- Ti6CuTeSe (P-6): SevenNet-0 (machine-learned potential) ΔHf -0.48 eV/atom
- Na5InO4 (Pmmn), (010) surface, 11.4 Å film: PBEsol EA 2.23 eV
- Hf2ZrTiN2 (Amm2), (010) surface, 11.2 Å film: LDA near-Fermi-level density of states (DOS, window half-width ≈ 0.2 eV) 0.788 states/eV per atom
- hexagonal GeSb4Te7 (P-3m1): r2SCAN+rVV10 a 4.273 Å, c-axis lattice parameter 24.16 Å; vs measured: a = 4.21, c = 23.65 Å (hexagonal)